Calculated properties

formula  case  theory  remark  result
amorphous In-Ga oxide (In:Ga = 1:1)  In atom (bonded to 5 O; to 6 O without the defect; 2.72 Å from the defect) at interstitial H (charge +1; as a hydroxyl; nearest metals In at 2.7 Å, In at 2.7 Å, In at 2.7 Å, Ga at 3.0 Å and In at 3.3 Å)  HSE06 on r2SCAN geometries  such values missed their lab check, which had only other elements; a learned potential made the glass  ¹¹⁵In quadrupole coupling C_Q (eQV_zz/h) 330 MHz
reaction Al(Me-amd)Cl2* → Al(Me-amd)Cl* + Cl* on Al-terminated RuAl(100)  Me-amd: N,N'-dimethylacetamidinate  rev-vdW-DF2  this method puts whole depositions too far uphill  energy change of the surface reaction, each species adsorbed on its own 0.35 eV
the reaction C2H2* → 2 CH* on Si-terminated CoSi2(111)  -  r2SCAN+rVV10//rev-vdW-DF2  the same calculation in rev-vdW-DF2 missed its lab check; the saddle has no imaginary mode on a rigid slab  forward activation barrier from the adsorbed reactant 2.41 eV; ETS − E(gas-phase reactant) -0.42 eV
amorphous InGaZnO4 with 6.9 OH per nm²  adsorbed product of the step O-Mg(C5H5)* + H2O → O-Mg(OH)* + CpH (earlier: MgCp2 binds at O-H and loses Cp as CpH), coverage 0.86 per nm²  r2SCAN on r2SCAN+rVV10 geometries  one small patch, and a learned potential made the glass; the surface is metastable, as it has a lower form; the product may have lower forms  adsorption-induced vacuum level shift ΔE_vac (relative to the surface without adsorbate) -0.22 eV
amorphous In-Ga-Zn-O (In:Ga:Zn = 1:1:2)  O atom (bonded to 1 In, 1 Ga and 2 Zn at 1.89 to 2.32 Å), defect-free quenched configuration #4  r2SCAN with semicore states  such values missed their lab check; a learned potential made the glass  ¹⁷O C_Q 2.79 MHz
NH2/NH-terminated β-Si3N4(0001) (6.0 NH2/nm², 6.0 NH/nm²)  etch step (*N)2(*NH)Si(OH) + H2O(g) → (*N)2Si(OH)2···*NH2 (H2O adding across the Si-N back bond (to *NH)), simulation box with 1.50 nm² in-plane area  rev-vdW-DF2//r2SCAN+rVV10  r2SCAN+rVV10 missed its lab check on barriers  forward barrier from the adsorbed state 1.96 eV; TS energy relative to isolated reactants 1.43 eV; backward activation energy Ea,b 0.45 eV
amorphous In-Ga-Zn-O (In:Ga:Zn = 3:2:1)  O atom (bonded to 1 In, 1 Ga and 1 Zn; 3.62 Å from the defect) at an O vacancy holding two H (charge 0; as two H on metals; the missing O was bonded to 2 In and 1 Zn; nearest metals In at 2.0 Å, Zn at 2.3 Å, In at 2.4 Å, Ga at 2.8 Å and Ga at 3.4 Å)  DFT-r2SCAN  not checked against measurements; a learned potential made the glass; with the core hole its sign may differ  initial-state oxygen 1s core-electron binding energy minus its mean value in the film without defects -0.29 eV; initial-state oxygen 1s core-electron binding energy minus that of the same atom without the defect 0.11 eV
the gas-phase reaction Ag(hfac)(C2Me2) → Ag(hfac) + butyne  C2Me2: 2-butyne, butyne: 2-butyne, hfac: hexafluoroacetylacetonato  a collision-limit estimate on r2SCAN-D4//PBE0-D3(BJ)  not checked against measurements  maximum possible log10 k∞ at 200 °C, k∞ in s⁻¹ 3.2; maximum possible log10 k∞ at 300 °C, k∞ in s⁻¹ 5.8; maximum possible log10 k∞ at 400 °C, k∞ in s⁻¹ 7.7
α-cristobalite SiO2(101) with 4.9 single silanols per nm²  reaction O-WF5* + H2O2 → O-WF4(OOH)* + HF (co-reactant's ligand exchange; following O-H* + WF6 → O-WF5* + HF; the grafted W is bonded to one O of the surface), 1.63 nm² cell  HSE06-D3(BJ)//r2SCAN+rVV10  not checked against measurements  binding energy before reaction (negative if bound) -0.73 eV; energy change on going from the separated reactants to the separated products 0.31 eV; reaction energy for the lowest-energy site found, between separated reactants and separated products -0.05 eV; reaction energy ΔE, separated reactants → adsorbed products (before desorption) 0.29 eV; desorption energy of the gaseous product 0.02 eV
gas-phase DI process e⁻ + CHF2CHF → 2e⁻ + CHF2⁺ + CHF  parent molecule: 1,2,2-trifluoroethyl radical  ωB97M-V//ωB97X-D3(BJ)  not checked against measurements  thermodynamic threshold energy at 0 K 12.32 eV
NH* → H* + N* on Al-terminated θ-CuAl2(001)  -  harmonic transition-state theory on r2SCAN+rVV10//rev-vdW-DF2  the same calculation in rev-vdW-DF2 missed its lab check on barriers  log10 of the forward rate constant in s⁻¹ at 200 °C -6.5; log10 of the forward rate constant in s⁻¹ at 300 °C -3.0; log10 of the forward rate constant in s⁻¹ at 400 °C -0.6; common logarithm of the rate constant of the back reaction in s⁻¹ per site, at 300 °C and unit coverages 2.3
ZrO2 in the monoclinic P21/c structure with 3.12% O-site vacancies, uncompensated  lattice-matched to the (111) plane of the polar phase at +2% biaxial strain, in its own lowest-energy orientation, Zr32O62 supercell  r2SCAN+rVV10  -  density 6.001 g/cm3; effective frequency of the polar lattice vibrations 344 1/cm